At the r2SCAN level, Li₂MnBr₄ in Cmmm, no. 65 shows a mean atomic volume of 23.8 A^3/atom.